First-principles data

r2SCAN+rVV10 gives triclinic Al₃Ca₃N₅ (P-1) a cell volume per atom of 13.1 A^3/atom.
r2SCAN, against HSE06's band edges predicts that the point defect Zn_{Ti} in tetragonal Ba₃O₁₂SrTi₄ (I4mm) has a defect acceptor level above the valence band edge of 0.22 eV and a depth of the deepest CTL from the closest band edge of 0.36 eV.
the study of adsorption in HSE06+D4 (starting from r2SCAN's structures) predicts that tetragonal Al₃Pd₂Ti (103) (P4/mmm) has a chlorine adsorption energy E_ads at the HSE06-D4 level of -2.38 eV.
hybrid DFT (HSE06) gives Sc8Al7CrF48 (R-3) a calculated band gap of 6.09 eV.
DFT (r2SCAN) gives tetragonal C₂NiTi₄ (110) (I4/mmm) a specific surface energy of 1.77 J m⁻².
DFT (r2SCAN) gives tetragonal CdO₂Zn (I-42d) a cell volume per atom of 13.8 A^3/atom.
DFT-PBEsol predicts that cubic BaGa₃Ru (210) (Pm-3m) has an electron work function of 3.37 eV.
DFT (r2SCAN) gives orthorhombic AlAu₈In₂ (Immm) a calculated band gap of 0.00 eV.
DFT (r2SCAN) gives hexagonal O₉Si₃Y₂ (P6₃/mcm) a cell volume per atom of 13.3 A^3/atom.
a search for surface states (r2SCAN) predicts that orthorhombic HfN₄Zr₂ (Pnma) has a calculated energy range of the band gap covered by surface states of 0.00 eV, a calculated energy by which filled surface states extend into the bandgap of 0.00 eV and a calculated extension of empty surface states into the gap from the conduction band edge of 0.00 eV.
DFT (r2SCAN) gives CrSi2-type Ge₂Ta a formation energy from the elements of -0.20 eV/atom.
DFT-PBEsol gives hexagonal Hf₅NiSb₃ (P6₃/mcm) a formation energy from the elements of -0.59 eV/atom.
r2SCAN+rVV10 gives Ti2Pd2Pt (Cmcm) a ρ_calc of 11.01 g/cm^3, a decomposition energy ΔE_d (compound minus competing phases) of -1 meV atom⁻¹, a cohesive energy of the solid of 5.76 eV/atom and a D(E_F) of 0.59 per eV per atom.
RPBE gives the (001) surface of Sc4CuAg2 (I4/mmm) a RPBE-calculated adsorption energy E_ads for CO of -3.17 eV.
r2SCAN+DMFT at 600 K with J = 1.1 eV and a fixed double counting predicts that tetragonal Co₈Ga (I4/mmm) (j: 1.1, double counting: fixed, kelvin: 600) has a magnetic-ion PDOS normalized to the total DOS at the poorer DMFT gap edge (0 when the gap is absent or determined by a wide band) of 0.00 %.
r2SCAN, from the Fermi surface gives monoclinic In₁₁La₂Ni₁₅ (Cm) a direction-averaged plasma frequency of 2.26 eV.
hybrid DFT (HSE06) predicts that tetragonal Cl₅Cs₂NbS (I4mm) has a calculated direct band gap of 3.06 eV.
DFT (r2SCAN) gives tetragonal GaV (P4/mmm) a cell volume per atom of 14.4 A^3/atom.
r2SCAN+rVV10 predicts that orthorhombic CsMnPrTe₃ (Cmcm) has a ρ_calc of 5.18 g/cm^3 and a decomposition energy ΔE_d (compound minus competing phases) of 3 meV atom⁻¹.
r2SCAN+rVV10 predicts that rhombohedral InPb₆Te₈ (10-14) (R-3) has a specific surface energy of 0.22 J m⁻².
DFT (r2SCAN) gives a dilute Dy impurity in monoclinic Co₄Fe₅Ge (C2/m) a solution enthalpy ΔH_sol of dysprosium of 1.63 eV, an enthalpy of solution of Dy at saturation of 3.79 eV and a misfit volume of Dy of 13.0 Å^3.
DFT (r2SCAN) predicts that Ca2Ag7 (Cmcm) has a bulk elastic modulus of 71 GPa.
DFT (r2SCAN) predicts that the (010) surface of CaLaMgTaO6 (Pc) has a H adsorption energy at an anion site of 0.75 eV.
DFT (r2SCAN) gives tetragonal GdIn (110) (P4/mmm) (remark: on (110), next to Gd) a r2SCAN activation energy for CH₄ dissociation from the gas phase of 1.16 eV and an E_TS for CH₄ dissociation in r2SCAN of 1.16 eV.
DFT (r2SCAN) predicts that FeB-type GeZr has a modulus of rigidity of 76 GPa and an elastic modulus (E) of 191 GPa.
DFT (r2SCAN) predicts that tetragonal Cd₄Se₅Zn (I-4) has a net magnetic moment μ of 0.00 μB per atom.
DFT (r2SCAN) gives ScFe6Al6 (Immm) a formation energy from the elements of -0.34 eV/atom.
DFT (r2SCAN) gives orthorhombic CoP (010) a ΔE_ads(NH₂) at the r²SCAN level of -0.28 eV.
DFT (r2SCAN) gives orthorhombic AuTa₅ (001) (Cmmm) a specific surface energy of 2.47 J m⁻².
r2SCAN+rVV10 gives hexagonal antiperovskite Ba₃NSb (21-30) (P6₃/mmc) (remark: perhaps lowered by a distortion) a specific surface energy of 0.67 J m⁻².
DFT (r2SCAN) predicts that monoclinic Hf₃Ni₂Zr₂ (C2/c) has a modulus of rigidity of 34 GPa and an elastic modulus (E) of 94 GPa.
r2SCAN+rVV10, against HSE06's band edges predicts that the point defect Br_{S} in triclinic Ge₄S₃Se (P-1) has a depth of the deepest CTL from the closest band edge of 0.28 eV, a bromine donor binding energy of 0.28 eV and a defect acceptor level above the valence band edge of 1.35 eV.